formula, symmetry, system, functional, remark, result
low-density a-InGaZnO4 (ρ = 4.75 g/cm³), -, "O atom (neighbours Ga at 1.81 Å (which has 4 O), In at 2.04 Å (4 O), Zn at 2.40 Å (5 O); 3.43 Å from the defect) at an O vacancy (charge 0; the missing O was bonded to 1 In and 2 Zn; nearest metals In at 2.0 Å, Zn at 2.2 Å, Zn at 2.6 Å, Ga at 3.1 Å and Ga at 3.3 Å)", LAK ΔSCF on r2SCAN geometries, not checked against measurements; a learned potential made the glass; includes a lasting rearrangement of the glass, core-level O 1s binding-energy shift (relative to its element's mean in the defect-free film) -0.80 eV
dissociation of adsorbed BH2 into adsorbed BH and H on Ni(111), -, -, r2SCAN+rVV10//rev-vdW-DF2, not checked against measurements, reaction energy (each species adsorbed separately) -0.12 eV
the gas-phase dissociation TiH2Cl2 → TiHCl2 + H, -, -, r2SCAN-D4//ωB97X-D3(BJ), not checked against measurements, bond dissociation energy at 0 K 2.36 eV
α-cristobalite SiO2(101) surface with 4.9 single silanol groups per nm², -, "band of the antisymmetric C-H stretch of CH3 bonded to O (4 modes per cell) at the reacting site after the step O-H* + SiPh(OMe)3 → O-SiPh(OMe)2* + MeOH, cell area 1.6 nm²", r2SCAN+rVV10, the product may have lower forms, mean length of the stretching bonds 1.091 Å; Cartesian force constant between the bond's two atoms (along the bond) 30.4 eV/Å²
O vacancy near the interface of amorphous Al2O3 on bixbyite In2O3(001), -, "5.1 Å into the amorphous Al2O3 from interface 2, total charge +1, reaction: H in the O vacancy → the vacancy + H on a nearby anion", HSE06 + transition-state theory with a kT/h prefactor, one path at one site in one model; not checked against measurements, log10 of the zero-point-corrected forward rate per second (at 125 °C) -18.9; log10 of the zero-point-corrected forward rate per second (at 400 °C) -5.7
"single Ir adatom on Si(111), with one CH3 on each top Si atom", -, without surface reaction, HSE06+D3(BJ)//r2SCAN+rVV10, the same calculation in r2SCAN+rVV10 missed its lab check; may include a change of the surface itself; an atom lies within the surface; rests on an intact structure that is metastable against reacting with the surface, binding energy against the free atom (positive if bound) 3.50 eV
unmodified molybdenum (110), -, "ordered monolayer of the carboxylic acid C13H26O2 (R-COOH → RCOO* + ½ H2, R = dodecyl), 1-molecule cell, 4.77 molecules/nm²", optB88-vdW on rev-vdW-DF2 geometries, "not checked against measurements; a carboxylate has bent over, and binds through its carbon too", "reaction energy per molecule (from the uncoated surface and the gas, negative if favourable) -3.68 eV"
As dangling bond (backed by two Ga) with added H near the interface of Al2O3 on As-terminated GaAs(001), -, "0.7 Å inside the GaAs from interface 1, where its top As-terminated (001) surface meets Al2O3", r²SCAN, one site in one model; a lower structure may be missing; not checked against measurements, binding energy (positive if bound) relative to interstitial H 7.3 Å into the GaAs (Fermi level at the VBM of GaAs) 0.74 eV; binding energy (positive if bound) relative to interstitial H 7.3 Å into the GaAs (Fermi level at mid-gap of GaAs) 1.59 eV; binding energy (positive if bound) relative to interstitial H 7.3 Å into the GaAs (Fermi level at the CBM of GaAs) 1.46 eV
gaseous AsFCl2⁻, -, "doublet, anion of: dichlorofluoroarsine", ωB97X-D3(BJ), -, As-F distance 1.755 Å; As-Cl distance (center to ligand) 2.442 Å; Cl-As-Cl angle 178 degrees; Cl-As-F angle 89 degrees
tetragonal (P42/nmc) HfO2 with Mg on 9.38% of the cation sites and compensating vacancies on 4.69% of the O sites, -, "stress-free, one quasi-random Hf29Mg3O61 cell", r2SCAN+rVV10, "this method missed its lab check; the tetragonal cell is distorted, and is tetragonal only on average; nearer to cubic than to tetragonal", energy relative to the polar Pca21 phase -24.0 meV per formula unit
"H-covered Si(001)-2×1, with one P atom just under the site", -, "reaction Si2H6(g) + H* → SiH3* + SiH4(g) (exchange with a surface group; the molecule's Si atom gives one of its own H atoms to the leaving group, and takes the surface's) at a surface Si atom, 2.36 nm² cell", r2SCAN+rVV10, -, "Si-Si distance at the transition state (a bond that the reaction forms) 3.10 Å; Si-H distance at the transition state (a bond that the reaction forms, shorter of two) 1.57 Å; Si-H distance at the transition state (a bond that the reaction forms, longer of two) 2.19 Å; Si-Si distance at the transition state (a bond that the reaction breaks) 2.59 Å; Si-H distance at the transition state (a bond that the reaction breaks, shorter of two) 1.51 Å; Si-H distance at the transition state (a bond that the reaction breaks, longer of two) 1.82 Å"
monoclinic ZrO2, P21/c, "Os on Zr's site, net spin 2 μB at charge +2 and 3 μB at charge +1", DD-r2SCAN, "a lower electronic state was found; the carrier changes its orbital on the way; the host also self-traps holes; such barriers missed their lab check, and real ones can be far lower", Marcus capture barrier (hole capture at charge +1) 0.00 eV
Ti2CN, I41/amd, "vacancy-mediated migration of Ru, ordered alloy, substitutional on the Ti site, paired with a Ti vacancy", optB86b-vdW on r2SCAN geometries, not checked against measurements, solute-vacancy binding energy (positive if they attract) 0.29 eV
gas-phase dissociative ionization e⁻ + BMeBr → BMe⁺ + Br + 2 e⁻, -, -, B2GP-PLYP-D3(BJ)//ωB97X-D3(BJ), not checked against measurements, thermochemical threshold energy at 0 K 11.95 eV
N2 dissociation (N2* → 2 N*) on Ir(111) with 7.8 preadsorbed NH per nm², -, surface cell area 1.03 nm², harmonic transition-state theory on RPBE//rev-vdW-DF2, "the layer rearranges into a higher form than its reference, and a lower one may exist; the reactant is unbound in this method, so this means little", log10 of the forward rate constant in s⁻¹ (200 °C) -28.1; log10 of the forward rate constant in s⁻¹ (300 °C) -21.1; log10 of the forward rate constant in s⁻¹ (400 °C) -16.1
amorphous In-Ga-Zn oxide (In:Ga:Zn = 2:1:1), -, "O atom (bonded to 1 In and 3 Zn; to 1 In and 2 Zn without the defect; 3.60 Å from the defect) at an O vacancy holding one H (charge -1; as H on metal; the missing O was bonded to 3 In and 1 Zn; nearest metals Zn at 1.8 Å, In at 2.2 Å, In at 2.7 Å, In at 2.8 Å and In at 3.4 Å)", r²SCAN, "not checked against measurements; a learned potential made the glass; it may ionize in a larger cell; metals trap two of the electrons, and in HSE06 such forms are almost never as stable as charge +1; without the cell's charged background, about 0.2 eV higher per unit of positive charge; with the core hole its sign may differ", initial-state O 1s binding-energy shift (relative to its element's mean in the defect-free film) -0.21 eV; initial-state O 1s binding-energy shift (relative to the same atom without the defect) 0.25 eV